r²SCAN predicts that an O atom (bonded to 1 In and 2 Ga; 2.52 Å from the defect) at an O vacancy holding one H (charge +1; as H on metal; the missing O was bonded to 2 In and 2 Zn; nearest metals Zn at 1.8 Å, Zn at 1.8 Å, In at 2.6 Å, In at 2.7 Å and Ga at 2.8 Å) in a-InGaZnO₄ (cooling rate 270 K/ps) (remark: such values missed their lab check; a learned potential made the glass) has a quadrupole coupling C_Q of ¹⁷O of 4.73 MHz and a field-gradient asymmetry η of 0.40.